{"formula": "rock-salt TiN", "sg": "Fm-3m", "case": "+2% biaxial strain in the (001) plane, other dimensions held", "xc": "DFT-PBEsol", "mean nearest-neighbour (NN) spacing [Å]": 2.103, "smallest first-neighbour distance of nitrogen [Å]": 2.103, "longest N–neighbour distance in the first coordination sphere [Å]": 2.145}
{"formula": "Ni₃Hg₂Ga", "sg": "P4/mmm", "case": "fixed Ni₃Zn₂Ga cell", "xc": "DFT-PBE", "mean nearest-neighbour (NN) spacing [Å]": 2.476, "⟨d⟩ from the Hg site to its 14 NNs [Å]": 2.744}
{"formula": "PtTe", "sg": "R3̄m", "case": "+2% (0001) biaxial strain, out-of-plane dimension fixed", "xc": "PBE+D3(BJ)", "mean nearest-neighbour (NN) spacing [Å]": 2.624, "smallest first-neighbour distance of tellurium [Å]": 2.624, "longest Te–neighbour distance in the first coordination sphere [Å]": 2.624}
{"formula": "Ru₂PtAg", "sg": "P3m1", "case": "+3% (0001) biaxial strain, out-of-plane dimension fixed", "xc": "DFT (r2SCAN)", "mean nearest-neighbour (NN) spacing [Å]": 2.706, "smallest first-neighbour distance of silver [Å]": 2.829, "longest Ag–neighbour distance in the first coordination sphere [Å]": 2.960}
{"formula": "Sn₂GeSi₃N₈", "sg": "Pm", "case": "[010]–[100] shear strain: +1.5%", "xc": "DFT-PBE", "mean nearest-neighbour (NN) spacing [Å]": 1.799, "smallest first-neighbour distance of nitrogen [Å]": 1.731, "longest N–neighbour distance in the first coordination sphere [Å]": 2.058}
{"formula": "W₂Mo₂SSe₇", "sg": "P3m1", "case": "-1.5% (0001) biaxial strain, out-of-plane dimension fixed", "xc": "PBE+D3(BJ)", "mean nearest-neighbour (NN) spacing [Å]": 2.501, "smallest first-neighbour distance of tungsten [Å]": 2.412, "longest W–neighbour distance in the first coordination sphere [Å]": 2.531}
{"formula": "MnPS₃", "case": "two-dimensional structure, biaxially strained in plane by -0.75%", "xc": "DFT-PBE", "mean nearest-neighbour (NN) spacing [Å]": 2.161, "thickness d from the bottommost to the topmost atom [Å]": 3.267, "smallest first-neighbour distance of sulfur [Å]": 2.049, "longest S–neighbour distance in the first coordination sphere [Å]": 2.049}
{"formula": "Sn₅Cd₃O₈", "sg": "Cm", "case": "fixed Sn₅Ge₃O₈ cell", "xc": "rVV10", "mean nearest-neighbour (NN) spacing [Å]": 2.190, "⟨d⟩ from the Cd site to its 2 NNs [Å]": 2.264}